First-principles data

The band of the skeletal bend at C bonded to two C and O (mixed with the skeletal bend at Ir bonded to four O and Si; the 4th highest in wavenumber of 4 such; 2 modes per cell) at the reacting site after the step Si-H* + Ir(acac)3 → Si-Ir(acac)2* + Hacac on Si(100)-(2×1), with one H on each dimer atom (1.2 nm² cell) was studied in GGA-PBEsol (remark: not checked against measurements; the product may have lower forms), where its infrared intensity (per cell, field normal to the surface) equals 0.3 km/mol.

The band of the bend of OH bonded to Si (the highest in wavenumber of 3 such; one mode per cell) at the reacting site after the step O-Ru(C5H5)(CO)2* + H2O → O-Ru(OH)(CO)2* + CpH (earlier: RuCpEt(CO)2 binds at O-H and loses Et as C2H6) on (101) surface of α-cristobalite SiO2 with 4.9 Q³ silanols/nm² (cell covering 1.6 square nanometres) was studied in r2SCAN+rVV10 (remark: not checked against measurements; the product may have lower forms), where its infrared intensity (per cell, field normal to the surface) equals 0.7 km/mol.

Within GGA-PBEsol, the band of the twist of NH2 bonded to two Si (mixed with the Mo-N stretch of N bonded to Mo and Si; one mode per cell) at the reacting site before the step N-MoF5* + NH3 → N-MoF4(NH2)* + HF (earlier: MoF6 binds at N-H and loses F as HF; one surface proton had also moved) on β-Si3N4(0001) surface terminated with 6.0 NH2 and 6.0 NH per nm² (cell covering 1.5 square nanometres) (remark: not checked against measurements; rough, from few k-points) is found to have an infrared intensity (per cell, summed over both in-plane directions) of 160 km/mol.

The band of the Hf-Cl stretch of Cl bonded to Ge and Hf (one mode per cell) at the reacting site after the step HfCl4 → HfCl3* + Cl* on p(2×2) asymmetric-dimer phase of bare Ge(100) (cell covering 1.3 square nanometres) was studied in rev-vdW-DF2 (remark: not checked against measurements; the product may have lower forms), where its infrared intensity (per cell, field normal to the surface) equals 0.5 km/mol.

The band of the antisymmetric C-H stretch of CH3 bonded to Si (3 modes per cell) at the reacting site after the step SiMe2(NMe2)2 → SiMe2(NMe2)* + NMe2* on bare monoclinic HfO2(-111) (1.3 nm² cell) was studied in r2SCAN+rVV10 (remark: not checked against measurements; the product may have lower forms), where its infrared intensity (per cell, field normal to the surface) equals 9.0 km/mol.

Within r2SCAN+rVV10, the band of the umbrella of CH3 bonded to Al (one mode per cell) at the reacting site after the step AlMe2* → AlMe* + Me* (earlier: AlMe3 monomer dissociates at its bond to Me) on bare amorphous-InGaZnO4 surface (cell covering 1.2 square nanometres) (remark: not checked against measurements; one small patch, and a learned potential made the glass; the product may have lower forms) is found to have an infrared intensity (per cell, field normal to the surface) of 6.0 km/mol.

Within rev-vdW-DF2, the band of the rock of CH3 bonded to C (the higher in wavenumber of 2 such; one mode per cell) at the reacting site after the step Pt(MeCp)Me3 → Pt(MeCp)Me2* + Me* on Ru(0001)-(2×2)-O (hcp hollow, 1/4 ML) (cell covering 1.0 square nanometres) (remark: not checked against measurements; the product may have lower forms) is found to have an infrared intensity (per cell, field normal to the surface) of 2.4 km/mol.

Within r2SCAN+rVV10, the band of the C-H stretch of CH3 bonded to Al and Mo (the higher in wavenumber of 2 such; one mode per cell) at the reacting site after the step AlMe3 → AlMe2* + Me* on bare Mo(110) (1.1 nm² cell) (remark: not checked against measurements; the product may have lower forms) is found to have an infrared intensity (per cell, field normal to the surface) of 3.6 km/mol.